Calculated properties

With PBEsol, we obtain for an isolated sheet of CrPCl (+2% uniaxial strain in its plane, at right angles to a shortest lattice vector) a mean distance to the closest neighbouring atom of 2.335 Å, a vertical distance between the top and bottom atoms of 2.552 Å, a shortest bond length from P to its first coordination sphere of 2.244 Å, a maximum first-shell bond length around phosphorus of 2.255 Å and an in-plane transverse strain of -0.572 %.